Computed values

| Compound | Symmetry | Functional | net magnetic moment μ [μ_B/atom] |
|---|---|---|---|
| MgCoRhSn | F-43m | r2SCAN | 0.00 |
| KNp(SO4)2 | P-1 | r²SCAN+U | 0.33 |
| RbUOBr4 | C2/m | r²SCAN+rVV10 | 0.00 |
| MgMnGa4Se8 | P-4 | r²SCAN+rVV10 | 0.00 |
| Cu2Zn(PO4)(OH)3·2H2O | P21/c | r²SCAN+U | 0.00 |
| MnAlF5 | C2/c | r²SCAN+U | 0.00 |
| ScTl | P4/mmm | r2SCAN | 0.00 |
| RbAgIBr6 | Imm2 | r²SCAN+rVV10 | 0.00 |
| BaSrPdGa | R3m | r²SCAN+rVV10 | 0.04 |
| LiFe(SeO4)Cl | P21/m | r²SCAN+U | 0.00 |
| Li4Ce3AgSe8 | R-3m | r2SCAN | 0.07 |
| KCaCrBr6 | P-31c | r²SCAN+U+rVV10 | 0.33 |